Simulation summary

Formula; Case; Method; Remark; Result
monoclinic ZrO₂; Fe incorporated on the Zr sublattice (FeZr), charge -2, spin 2, about C1 symmetry, nucleus: O with 3 Zr at 2.09 to 2.21 Å and 1 Fe at 2.29 Å, 2.29 Å from the atom with the most spin; hybrid DFT (HSE06); -; "¹⁷O principal hyperfine coupling constant (smallest in magnitude) -4.82 MHz; ¹⁷O principal hyperfine coupling constant (middle by magnitude) -5.22 MHz; ¹⁷O principal hyperfine coupling constant (largest in magnitude) -9.99 MHz; core-polarization contribution to the ¹⁷O isotropic hyperfine coupling constant 0.77 MHz"
originally adsorbate-free β-Si₃N₄(101̄0) with 0.8 × 10¹⁴ N atoms/cm² each replaced by 3 Br; reaction N(surface) + 3/2 Br2(g) → 3 Br(surface) + 1/2 N2(g), in-plane supercell area: 1.32 nm2; HSE06//r²SCAN+rVV10; "not checked against measurements; a rebuilt layer, which a real surface needn't reach"; avg. reaction energy, zero to current coverage -7.51 eV
product complex (PC) for the ligand exchange RhCl(CO)₂(g) + In(CH₃)₃(g) → Rh(CH₃)(CO)₂(g) + In(CH₃)₂Cl(g); spin-zero state; ωB97M-V//ωB97X-D3(BJ); not checked against measurements; enthalpy change from the free reactants at 298 K -168.9 kJ mol⁻¹
wurtzite ZnS with Mg on 41.7% of the cation sites; stress-free, one quasi-random Zn28Mg20S48 cell, uniform polarization reversal through the layered hexagonal structure; HSE06 on r²SCAN+rVV10 geometries; -; computed band gap Eg (at the transition state) 2.81 eV